DFT results

Calculations on the aqueous cleavage of the Si-O bond of SiH2(SiH3)-OH (a cluster model of silicon) by H3PO4 (3 further explicit waters, etchant at 1 mol/L, associative path) with LC-ωPBE-D3(BJ)/SMD//B3LYP-D4 (remark: this method missed its lab check; no saddle was found, so a constrained structure stands in for it) yield a Gibbs free energy change ΔG on going from the separated reactants to the second TS (Si–O scission) at 25 °C of 30.6 kJ mol⁻¹.